| formula | method | Sb-C bond length in the first product (bond formed by the reaction) [Å] | Mayer bond order of the first product's new antimony–carbon bond | Hirshfeld atomic charge of antimony in product 1 [e] | length of the newly formed Al–N bond in the second product [Å] | Mayer bond index for the Al-N bond formed in the second product | net charge on Al in the second product from Hirshfeld population analysis [e] |
|---|---|---|---|---|---|---|---|
| gas-phase ligand exchange between Sb(N(CH3)2)3 and Al(CH3)3 yielding Sb(N(CH3)2)2(CH3) and Al(N(CH3)2)(CH3)2 | ωB97X-D3(BJ) | 2.13 | 1.08 | 0.40 | 1.78 | 1.14 | 0.57 |